Simulation summary

the gas-phase dissociative ionization e⁻ + Rh(EtCp)(C2H4) → Rh(C2H4)⁺ + EtCp + 2 e⁻ was studied in r²SCAN-D4//ωB97X-D3(BJ) (remark: not checked against measurements), where its minimum energy thermochemically required for the reaction at 0 K equals 10.46 eV. Within DFT-r2SCAN, hexagonal ReB2 (r2SCAN structure) is found to have a Sharvin conductance per unit area through the (0001) plane of 0.895 ×10¹⁵ S/m², a Sharvin conductance per unit area through the (10-10) plane of 0.463 ×10¹⁵ S/m², a Sharvin conductance per unit area through the (11-20) plane of 0.455 ×10¹⁵ S/m² and a Sharvin conductance per unit area through the (10-11) plane of 0.577 ×10¹⁵ S/m². polar orthorhombic (Pca21) ZrO2 with Al on 6.25% of the cation sites and F on 3.12% of the anion sites (stress-free, one quasi-random Zr30Al2O62F2 cell, single domain, axis 1 the long one and 3 along the polarization as counted from fluorite) was studied in DFT-PBEsol (remark: not checked against measurements), where its piezoelectric strain constant d33 equals -2.8 pm/V, its piezoelectric strain constant d31 equals -5.1 pm/V, its piezoelectric strain constant d32 equals -2.0 pm/V, its piezoelectric strain constant d15 equals -13.4 pm/V, its piezoelectric strain constant d24 equals 11.4 pm/V and its d33,f of a substrate-clamped film along the c axis equals -4.80 pm/V. Within RPBE//rev-vdW-DF2, the Cl-transfer step from adsorbed MoO2Cl2 to the Mo(110) surface, MoO2Cl2* → MoO2Cl* + Cl* (remark: this method puts whole depositions too far uphill) is found to have a surface reaction energy ΔE, each adsorbate in its own cell of -0.48 eV. the second intermediate in the aqueous cleavage of the Si-N bond of SiH(NH2)2-NHSiH3 (a cluster model of hydrogen-rich nitride or polysilazane) by HF2⁻ (3 further explicit waters, etchant at 1 mol/L, associative path; at this point: adduct) was studied in B3LYP-D4/C-PCM, where its silicon–nitrogen separation along the bond to the leaving group equals 1.835 Å. Al on W's site in a stack of monoclinic HfO2(010) between W(110) electrodes (in the electrode's outer plane at interface 1, at a site bonded to 2 O + 8 W, 9.4×10¹³ per cm²) was studied in LAK (remark: one site in one model; includes another atom's leaving its site), where its QTAIM atomic charge of Al equals 1.58 e. Within r²SCAN with semicore states, an O atom (bonded to 3 In at 2.09 to 2.14 Å) in amorphous InGaZnO_x (In/Ga/Zn molar ratio 10/1/1) (defect-free, quenched sample 3) (remark: such values missed their lab check; a learned potential made the glass) is found to have an oxygen-17 quadrupolar coupling C_Q of 4.82 MHz. Within harmonic transition-state theory on RPBE//rev-vdW-DF2, the surface step Al(CH3)* + H* → Al* + CH4* on the Al/Sc-terminated Al3Sc(111) surface is found to have a log10 of the forward reaction rate per site in s⁻¹ at unit coverages and 200 °C of -8.7, a log10 of the forward reaction rate per site in s⁻¹ at unit coverages and 300 °C of -4.9, a log10 of the forward reaction rate per site in s⁻¹ at unit coverages and 400 °C of -2.2 and a log10(k_rev/s⁻¹) at 300 °C, per site at unit coverages of -3.3. Within r²SCAN+rVV10//rev-vdW-DF2, CH3CH2CH2CH3(ads) → CH3CH2CH2CH2(ads) + H(ads) on TiN(100) with mixed N/Ti termination (remark: not checked against measurements) is found to have a surface reaction energy ΔE, each adsorbate in its own cell of 0.83 eV. Hf0.5Zr0.5O2 (polar orthorhombic, No. 29) doped with Al on 3.12% of cation sites and F on 1.56% of anion sites (stress-free, one quasi-random Zr16Hf15AlO63F cell, uniform polarization reversal with oxygen crossing the cation planes, through Pbcm) was studied in DFT (LDA) (remark: the same calculation in r2SCAN+rVV10 missed its lab check; real films switch at far lower fields), where its theoretical intrinsic coercivity from the steepest slope of the polarization-reversal path, forward equals 14.0 MV/cm and its ideal coercive field from the steepest point of the switching energy profile, backward equals 13.9 MV/cm. Within HSE06+rVV10 on r²SCAN+rVV10 geometries, one Mg atom on free-standing monolayer h-BN with a 21.8° tilt boundary of pentagons and heptagons, with B-B bonds (remark: not checked against measurements) is found to have an out-of-plane diffusion barrier across the sheet from the top side, from the landing site of 4.86 eV and a permeation barrier through the sheet from the lower side, relative to the adsorption site where the atom lands of 4.83 eV. Within transition-state theory on r²SCAN+rVV10, MoO2Cl2 adsorbed on a full inhibitor layer of trimethoxy(propyl)silane (bound by Si(nPr)(OMe)3 + H* → SiC5H13O2* + CH4O; 2.0 per nm²), less one molecule per cell, on amorphous TiO2 film surface with an areal OH density of 4.1/nm² (1.46 nm² cell, gas at 10 Pa) (remark: not checked against measurements; one patch of a glass that a learned potential made; with estimated vibrations) is found to have a log10 of the equilibrium fractional coverage by the intact molecule at 400 °C, ignoring reactions of -4.1. Within RPBE//rev-vdW-DF2, the reaction CHCCHCHCHC* → CCHCHCHC* + CH* on Cu(111) (remark: not checked against measurements) is found to have a surface reaction energy ΔE, each adsorbate in its own cell of 1.27 eV. A surface Si atom (bonded to H and 3 Si; 0.3 Å below the adsorbate-free surface's top heavy atom) beside reacted AsH3 (split into AsH2 (on Si) and H (on Si)) on clean (100) surface of silicon with p(2×2) ordering of buckled dimers (coverage 0.85 per nm²) was studied in r²SCAN ΔSCF on r²SCAN+rVV10 geometries (remark: its lab check passed, but had no case like this; other products may be lower), where its Si 2p3/2 core ionization energy (relative to the vacuum level of the surface with no adsorbate, calibrated using one experimental peak) equals 104.62 eV, its silicon 2p3/2 core-electron binding energy shift (ΔCEBE) from the same level in the substrate equals 0.37 eV, its Si 2p3/2 core-level shift excluding final-state screening, relative to the same line of the substrate equals 0.18 eV and its final-state component of the Si 2p3/2 CLS (referenced to the substrate line) equals 0.19 eV. Within r²SCAN with HSE06 band edges, molybdenum at the cadmium position (MoCd) in cubic CdS [F-43m, #216] (in the growth that favours it most, with chemical potentials relative to the elements of 0 eV for Mo and -0.12 eV for Cd) (remark: not checked against measurements) is found to have a formation energy at the VBM for charge state +2 of -0.76 eV, a formation energy at the VBM for charge state +1 of 0.69 eV and a midgap formation energy of 1.35 eV. Within rev-vdW-DF2, gaseous Hf(C13H21)(Me)3 (C13H21 has SMILES CC(C)(C)c1cc[c-](C(C)(C)C)c1) (from the crystal with space group P21/c, 4 formula units per primitive cell) is found to have a total dipole moment μ_tot of 1.89 D and an average Hf-C bond distance of 2.405 Å. A Si dangling bond (backed by three Si, a model of the Pb1 centre) with added OH near the interface of SiO2 on Si(001) (0.7 Å into the Si from interface 2) was studied in DFT-r2SCAN (remark: one site in one model; shallow levels aren't counted; a lower structure may be missing), where its q for all E_F within the Si band gap equals 0.00 e. Within HSE06 (relaxed in HSE06), N2 as a molecular interstitial in an amorphous InGaZnO4 matrix (at a site beside a void where it rests at charge 0 as an N2 molecule, with N bonded to no metal, and N bonded to no metal, Fermi level at the conduction band minimum, against N2 gas) (remark: a learned potential made the glass; not checked against measurements; without dispersion; one site in one model) is found to have a defect formation energy E^f[X^q] for q = 0 of 0.27 eV. Within HSE06 + Boltzmann transport with a constant relaxation time, θ-CuAl2 [I4/mcm] (r2SCAN structure) (remark: the same calculation in r2SCAN missed its lab check on Hall coefficients for a constant mean free path; a component's sign depends on the scattering that is assumed) is found to have a weak-field ordinary Hall coefficient at 295 K with the magnetic field along the a axis of 0.709 ×10⁻¹⁰ m³/C, a low-field ordinary R_H (295 K, H ∥ c) of -0.235 ×10⁻¹⁰ m³/C and a directionally averaged low-field Hall coefficient R_0 at T = 295 K of 0.394 ×10⁻¹⁰ m³/C. Within DFT-r2SCAN, an In atom (with a share of the trapped electrons; neighbours O at 2.07, 2.11, 2.16 and 2.29 Å; nearest metal Zn at 2.69 Å; 2.02 Å from the defect) at an O vacancy (charge 0; the missing O was bonded to 2 In and 2 Zn; nearest metals Zn at 1.7 Å, In at 1.8 Å, In at 2.0 Å, Zn at 2.4 Å and Zn at 3.1 Å) in amorphous InGaZnO_x (In/Ga/Zn molar ratio 5/1/6) (remark: not checked against measurements; a learned potential made the glass; with the core hole its sign may differ) is found to have a ΔE_B(In 1s, initial state) with respect to the pristine-film In average of 0.60 eV and a change in the atom's initial-state In 1s binding energy on introducing the defect of 0.28 eV. the H-transfer step from adsorbed CH3CC to the Ru(10-15) surface, CH3CC* → CH2CC* + H* was studied in optB88-vdW//rev-vdW-DF2 (remark: the same calculation in rev-vdW-DF2 missed its lab check), where its forward barrier E_a,fwd, referenced to the adsorbed reactant equals 0.47 eV. MoF6 adsorbed on Si-terminated Mo3Si(110) was studied in r²SCAN+rVV10//rev-vdW-DF2 (remark: the same calculation in rev-vdW-DF2 missed its lab check on binding energies), where its harmonic ΔG_ads at 200 °C, 10 Pa equals -1.45 eV, its harmonic ΔG_ads at 300 °C, 10 Pa equals -1.22 eV and its harmonic ΔG_ads at 400 °C, 10 Pa equals -1.00 eV. A silicon vacancy defect (VSi) in orthorhombic TiSi [Pnma, #62] was studied in RPBE (remark: the same calculation in r2SCAN missed its lab check on diffusion in compounds), where its effective energy of formation of the defect at 300 °C, stoichiometric crystal equals 2.09 eV. substitutional Si_(1−x)Sb_x (Fd-3m, x = 3.12%, [Sb] = 1.5×10²¹ cm⁻³) (periodic array of neutral dopants, at the undoped r2SCAN lattice, no spin-orbit coupling) was studied in TASK on r²SCAN geometries (remark: the same calculation in HSE06 missed its lab check), where its Fermi level relative to the valence band maximum equals 1.348 eV, its m*_opt (electrons) equals 0.356 m0 and its intraband plasma frequency equals 2.45 eV.